First-principles data

Crystal  Space group  Case  Functional  Surface energy [J/m2]
Hf3ScZr2  P-62m  (11-22) surface plane  r2SCAN  1.94